compound & symmetry & system & method & calculated largest energy gap near the Fermi level [eV] & calculated occupied-unoccupied gap [eV] \\
\hline
Li3HTeO4 & P21/m & Cu on the Li site (Cu_{Li}) (site 1 of 2), 1 in 12 & rVV10 & 1.690 & 1.690 \\
Fr2TlTaO4 & Imm2 & neutral O vacancy (5-fold site), 32-atom cell & HSE06 & 2.346 & 2.191 \\